| compound | symmetry | case | method | remark | result | experimental value |
|---|---|---|---|---|---|---|
| (11-20)-oriented Ru2RhCo2 surface | R3m | 7.8 Å film | r²SCAN | doubtful: it includes the strain energy of another functional's geometry | surface energy γ 2.6 J/m^2 | - |
| LaGaSe3 | R3c | - | HSE | - | calculated bandgap energy 2.7 eV | - |
| cuprostibite (dicopper antimonide) | - | - | r²SCAN | - | a-axis lattice constant 4.001 Å; c 6.056 Å | a = 3.97, c = 6.07 Å (γ (C38)) |
| Ca2SiCO6 | R32 | - | MACE-MPA-0 (machine-learned potential) | - | arithmetic mean of the Voigt and Reuss shear moduli 27.78 GPa; isotropic Young's modulus in the Voigt–Reuss–Hill (VRH) scheme 72.97 GPa; maximum zone-centre vibrational frequency of the computational cell 1334 cm⁻¹; energy of mixing ΔE_mix (reference states: CaCO3 and CaSiO3, both in space group R-3c) 39.81 meV/atom; Poisson's ratio (Hill) 0.313; longitudinal sound velocity vl (polycrystalline) 6.215 km s⁻¹ | - |
| Si3H | - | neutral vacancy on the Si sublattice (site 2 of 3) in a sheet, 32-atom cell, Si-rich | MACE-MPA-0+D3(BJ) (machine-learned potential) | - | energy of formation 2.1 eV | - |
| (010)-oriented CdHgZnTe3 surface | Imm2 | 11.4 Å film | GGA-PBE | - | average nearest-neighbour interatomic distance 2.744 Å; geometric slab thickness excluding atomic radii 9.669 Å; shortest interatomic distance d_min 2.622 Å | - |
| TaGeSi | P3212 | (0001) surface, 6.6 Å film | PET-MAD-S 1.6 (machine-learned potential) | - | surface energy γ 2.0 J/m^2 | - |
| ordered In0.5Ga0.5Se0.5Te0.5 | P3m1 | - | DFT-LDA | - | bulk modulus B0 29 GPa | - |
| ordered Cs0.5Rb0.5AuSe | - | (010) slab, about 11 Å thick (on the ordered crystal's own axes), with Ag for the outermost Rb | RPBE | - | electron affinity (EA) 3.4 eV | - |
| TiVC2 | R-3m | (11-20) surface, 6.0 Å film | GGA-PBE | - | average nearest-neighbour interatomic distance 1.980 Å; geometric slab thickness excluding atomic radii 4.506 Å; shortest interatomic distance d_min 1.903 Å | - |
| anatase HfO2 | I41/amd | neutral Hf vacancy, 30-atom cell | HSE06@PBE | - | calculated maximum gap around the Fermi energy 3.780 eV; calculated energy separation between the highest filled and lowest empty states 1.962 eV; total magnetic moment per cell 4 Bohr magnetons; largest single-site spin moment (m_max) 0.398 Bohr magnetons | undoped HfO2 (phase not stated): band gap 5.8 eV (approximate) |
| GeBiSbTe4 | R3m | 2D sheet, 1 layer | HSE06@PBE | - | calculated bandgap energy 1.2 eV | bulk GeBiSbTe4 (trigonal, R-3m): band gap 0.2 eV |
| TiTaWN3 | P3m1 | C atom occupying a N lattice site (next to 3 Ta and 3 W), 1 in 12 | r²SCAN | - | a-axis lattice constant 2.899 Å; c 8.500 Å; average of the 6 shortest interatomic distances from the doping site 2.209 Å; change in cell volume per atom 0.394 % | - |
| CdZrS3 | R-3c | - | GGA-PBEsol | - | E_form -1.1 eV atom⁻¹ | - |
| hcp Cd | P63/mmc | Sn substituting for Cd, under +2% of biaxial strain in the (0001) plane, 1 in 36 | GGA-PBEsol | - | near-Fermi-level density of states (DOS, window half-width ≈ 0.4 eV) 0.367 states/eV per atom | - |
| (111)-oriented fluorite-type nickel disilicide surface | - | 12.4 Å film | DFT-LDA | - | near-Fermi-level density of states (DOS, window half-width ≈ 0.2 eV) 0.318 states/eV per atom | - |
| (100)-oriented ordered Hf0.5Ti0.5Si surface | Pmn2_1 | 9.2 Å film | PW91 | doubtful: it includes the strain energy of another functional's geometry | surface energy γ 1.8 J/m^2 | - |
| (010)-oriented TiSiN2O surface | Cc | 5.8 Å film | GGA-PBEsol | - | VBM depth below vacuum 5.3 eV | - |
| CdPb2Cl6 | P-31m | - | DFT-LDA | - | Debye characteristic temperature from elastic data 163.5 K | - |
| (110)-oriented Co2PdNi surface | Pmmm | 8.3 Å film | EAM (force field) | - | surface energy γ 1.7 J/m^2 | - |
| ScInN2 | P4/mmm | (110) surface, 4.5 Å film | GGA-PBEsol | doubtful: the gap is so narrow that the bands may be crossed or inverted | calculated bandgap energy 0.1 eV | - |
| (11-20)-oriented Ti3NbCN3 surface | R3m | 4.5 Å film | r²SCAN | - | E_vac − EF 3.4 eV | - |
| Zr2AlC MAX phase | P63/mmc | S substituting for C, 1 in 8 | GGA-PBEsol | - | substitutional energy -1.0 eV | - |
| r-boron nitride | - | 2D sheet, 4 layers | vdW-DF-cx | doubtful | VBM depth below vacuum 5.4 eV | - |